DFT results

hexagonal GeSb<sub>4</sub>Te<sub>7</sub>, -2.4% equibiaxial strain in (0001) / rVV10 (remark: doubtful: the gap is so narrow that the bands may be inverted) / hole mass (harmonic mean over directions): 0.051 m_e [experiment: GeSb4Te7 (P-3m1): hole mass 0.46 m_e (conductivity mass, strongly degenerate p-type)]
lithium indium telluride LiInTe<sub>2</sub> (R3m, No. 160) / PBE / volume: 34 Å³/atom
Ge<sub>2</sub>PBr, two-dimensional crystal, isotropic in-plane strain of -1% / PBEsol / ionization potential: 5.3 eV
Al<sub>3</sub>P<sub>2</sub>As (P3m1, No. 156) / PET-OMat-S (machine-learned potential) / formation energy: -0.6 eV/atom
TiMoS<sub>2</sub>Se<sub>2</sub> (P3m1, No. 156), +3% equibiaxial strain in (0001) / rVV10 / energy relative to the unstrained cell: 21.19 meV/atom / mean in-plane stress, positive in tension: 5.218 GPa
B2 AlPd (Pm-3m, No. 221), -0.8% uniaxial strain parallel to [110] / PBEsol (remark: without LO-TO splitting) / highest zone-center phonon: 244 cm-1
ordered SnSSe<sub>0.5</sub>Te<sub>0.5</sub> (P3m1, No. 156), P3m1 chemical order, 20% hetero-pairs / PET-OMAD-S (machine-learned potential) (remark: doubtful: it includes the strain energy of another functional's geometry) / formation energy: -0.3 eV/atom
titanium nickel aluminum antimonide Ti<sub>2</sub>Ni<sub>2</sub>AlSb (R3m, No. 160), +0.8% equibiaxial strain in (0001) / PET-OMat-S (machine-learned potential) / volume: 17 Å³/atom